Calculated properties

1. hexagonal FeCoSi in P-62m: DFT (PBEsol) volume 11.1 Å³ per atom
2. triclinic MoOBr3Cl in P1: rev-vdW-DF2 volume 25.1 Å³ per atom
3. monoclinic IrCoGe2Si2 in C2/m: r2SCAN meta-GGA volume 14.8 Å³ per atom
4. rhombohedral KRbSn2S3 in R-3m: HSE06 hybrid DFT volume 35.7 Å³ per atom